According to PBEsol, a F dopant on an O site (FO) in IGZO in R3m (ordered configuration, O site with Ga_1Zn_3 coordination, +1 charge state) (remark: its small supercell probably lowers the symmetry) has a distance from F to Zn (the 2 nearest Zn) of 2.12 Å, a stretching force constant between F and Zn (the 2 nearest Zn) of 1.6 eV/Å², a distance from F to Zn (the 3rd nearest Zn) of 2.12 Å, a stretching force constant between F and Zn (the 3rd nearest Zn) of 1.4 eV/Å², a distance from F to Ga (the nearest Ga) of 2.37 Å and a stretching force constant between F and Ga (the nearest Ga) of -1.2 eV/Å².